Computed values

According to PET-OMat-S (machine-learned potential), Na<sub>2</sub>TaO<sub>3</sub> in C2/m, #12 (remark: without LO-TO splitting) has a highest optical phonon frequency at Γ of 635 cm^-1.

According to PET-MAD-S 1.6 (machine-learned potential), GeSi<sub>3</sub>C<sub>3</sub>Sn in Pm, #6 (remark: without LO-TO splitting) has a highest optical phonon frequency at Γ of 893 cm^-1.

According to PBEsol, InFeO<sub>3</sub> in Pm-3m, #221 (remark: without LO-TO splitting) has a highest optical phonon frequency at Γ of 621 cm^-1.

According to PBEsol, CaGa<sub>2</sub> in Fd-3m, #227 (remark: without LO-TO splitting) has a highest optical phonon frequency at Γ of 227 cm^-1.

According to Stillinger-Weber (force field), Zn<sub>2</sub>SeTe in P3m1, #156 (+2% [0001] uniaxial strain) (remark: without LO-TO splitting) has a highest optical phonon frequency at Γ of 312 cm^-1.

At the MACE-MPA-0 (machine-learned potential) level, ZrGe<sub>2</sub>O<sub>6</sub> in C222, #21 (remark: without LO-TO splitting) shows a highest optical phonon frequency at Γ of 871 cm^-1.

At the PBEsol level, TiSiC<sub>2</sub> in P3m1, #156 (remark: without LO-TO splitting) shows a highest optical phonon frequency at Γ of 820 cm^-1.

According to PBEsol, Ga<sub>2</sub>NAs in P-4m2, #115 (sheared by +1.12% between the [100] and [001] axes) (remark: without LO-TO splitting) has a highest optical phonon frequency at Γ of 454 cm^-1.

According to PBE+D3(BJ), HfSnS<sub>2</sub>Se<sub>2</sub> in P3m1, #156 (remark: without LO-TO splitting) has a highest optical phonon frequency at Γ of 327 cm^-1.

At the PET-OMAD-S+D3(BJ) (machine-learned potential) level, a sheet of Hf<sub>3</sub>S<sub>5</sub>Se (under an in-plane biaxial strain of +0.75%) (remark: without LO-TO splitting) shows a highest optical phonon frequency at Γ of 312 cm^-1.

According to PET-MAD-S 1.6 (machine-learned potential), GeSi<sub>4</sub>C<sub>5</sub> in Imm2, #44 (remark: without LO-TO splitting) has a highest optical phonon frequency at Γ of 869 cm^-1.

According to rigid-ion Morse (force field), TiSiO<sub>4</sub> in Cmmm, #65 (+1% (001) biaxial strain) (remark: without LO-TO splitting) has a highest optical phonon frequency at Γ of 937 cm^-1.

According to rev-vdW-DF2, θ-TaN in P-6m2, #187 (remark: without LO-TO splitting) has a highest optical phonon frequency at Γ of 549 cm^-1.

At the PBE level, SrAu<sub>5</sub> in P6/mmm, #191 (+1.5% [0001] uniaxial strain) (remark: without LO-TO splitting) shows a highest optical phonon frequency at Γ of 169 cm^-1.

At the Stillinger-Weber (force field) level, Hg6S5Se in P3m1 (remark: without LO-TO splitting) shows a highest optical phonon frequency at Γ of 347 cm^-1.

At the r2SCAN level, RbTaO<sub>3</sub> in Amm2, #38 (remark: without LO-TO splitting) shows a highest optical phonon frequency at Γ of 541 cm^-1.